formula	system	theory	remark	result
the gas-phase dissociation NbF5(C2H4) → NbF4(C2H4) + F	-	B2GP-PLYP-D3(BJ)//ωB97X-D3(BJ)	not checked against measurements	energy required to break the bond at T = 0 K 5.21 eV
Si vacancy on Si-terminated W5Si3-type W5Si3(100)	most stable termination, unreconstructed	RPBE	not checked against measurements; uses lower magnetic states in which it wasn't relaxed	effective formation energy, measured from the perfectly stoichiometric bulk crystal at 300 °C 0.38 eV
Si substituting for Al at the Al₃Sc(111)/Ti-terminated TiN(111) coincidence interface	1 solute per 0.87 nm², 1:4 surface unit cell match, twist angle 0°, TiN strain -3.4% and -3.4%	r²SCAN	not checked against measurements; an idealized interface, with no sites tried inside the TiN; the conductor would break within itself first	surface segregation energy of a substitutional solute from bulk Al₃Sc onto the Al₃Sc fracture surface (< 0 when bound) -0.56 eV
chlorinated (1̄11)-oriented slab of monoclinic HfO₂ with 9.2 × 10¹⁴ chlorine atoms per cm²	reaction Hf* + 4 Cl* + THF(g) → Hf vacancy + HfCl4(THF)(g) at a top Hf atom (originally bonded to 4 O and 3 Cl), in-plane supercell area: 1.31 nm2	rev-vdW-DF2//r2SCAN+rVV10	not checked against measurements; includes the strain of a crowded layer; may include a rearrangement of the surface	overall reaction energy per atom removed -0.06 eV